Calculated properties

With HSE06, we obtain for Ni2Ge3O12C2 (space group C2/m, No. 12) a formation energy of -1.4 eV per atom. Calculations on Ba4Os3O12 (barium osmium oxide) (space group R-3m, No. 166) with r²SCAN yield a formation energy of -2.1 eV per atom. Calculations on BiMoO3 (bismuth molybdenum oxide) (space group R3c, No. 161) with r²SCAN+rVV10 yield a formation energy of -1.5 eV per atom. Calculations on ScLiGeS4 (space group Pnma, No. 62) with r²SCAN+rVV10 yield a formation energy of -1.3 eV per atom. With r²SCAN+rVV10, we obtain for TiSn2As4 (titanium tin arsenide) (space group R-3m, No. 166) a formation energy of -0.1 eV per atom. With r²SCAN, we obtain for Ga8C (gallium carbide) (space group P2_1/c, No. 14) a formation energy of 0.1 eV per atom. With r²SCAN+rVV10, we obtain for Cs6Te2S (space group P-31m, No. 162) a formation energy of -1.1 eV per atom. With r²SCAN+rVV10, we obtain for Mn3AlAs3 (manganese aluminum arsenide) (space group Cm, No. 8) a formation energy of -0.4 eV per atom. Calculations on SrYO2 (strontium yttrium oxide) (space group Pca2_1, No. 29) with r²SCAN yield a formation energy of -3.1 eV per atom. With r²SCAN, we obtain for HfAg2SiO5 (space group Fmmm, No. 69) a formation energy of -2.3 eV per atom. With r²SCAN, we obtain for SrCu3O3 (strontium copper oxide) (space group Cmmm, No. 65) a formation energy of -1.3 eV per atom. With r²SCAN, we obtain for β-PtO2 (space group Pnnm) a formation energy of -0.6 eV per atom. Experiment gives PtO2 (phase not stated) a formation enthalpy of -134 kJ/mol (298 K).